DFT results

Within r2SCAN+rVV10, manganese rhodium telluride (MnRhTe4) (P2/m) is found to have a maximum spin moment within an atomic sphere of 3.61 μ_B. Within r²SCAN, nickel zirconium sulfide (NiZr3S6) (P-31c) is found to have a maximum spin moment within an atomic sphere of 0.86 μ_B. the Sc-Co-Ni compound Sc4CoNi (C2/c) was studied in r²SCAN, where its maximum spin moment within an atomic sphere equals 0.58 μ_B. the Sc-Co-Ni-Ga compound Sc2CoNiGa (Imm2) was studied in r²SCAN, where its maximum spin moment within an atomic sphere equals 0.37 μ_B. Within r²SCAN, the Ta-Co-Cu compound TaCo2Cu (P4/mmm) is found to have a maximum spin moment within an atomic sphere of 0.50 μ_B. Within r²SCAN, the Mn-Zn-Al compound MnZnAl2 (I4/mmm) is found to have a maximum spin moment within an atomic sphere of 3.04 μ_B. Within r2SCAN+U, BaSrYWO6 (P-1) is found to have a maximum spin moment within an atomic sphere of 0.43 μ_B. Within r2SCAN+U, strontium titanium tantalum oxide (Sr2TiTaO6) (P4/mmm) is found to have a maximum spin moment within an atomic sphere of 0.45 μ_B. copper ruthenium oxide (Cu2RuO5) (P4mm) was studied in r2SCAN+rVV10, where its maximum spin moment within an atomic sphere equals 0.55 μ_B, its average spin splitting within 1 eV below the valence band maximum equals 0.062 eV, its splitting between spin-up and spin-down bands averaged over the bottom 1 eV of empty states equals 0.12 eV and its ΔE (lowest non-altermagnetic order minus lowest altermagnetic order) equals -0.1 meV per magnetic atom. Within r2SCAN+U+rVV10, CrICl2 (C2/m) is found to have a maximum spin moment within an atomic sphere of 2.83 μ_B. Within r²SCAN, cesium iridium oxide (Cs4IrO4) (C2/m) is found to have a maximum spin moment within an atomic sphere of 1.17 μ_B. Ti2VAl3 (Cmmm) was studied in r²SCAN, where its maximum spin moment within an atomic sphere equals 1.54 μ_B.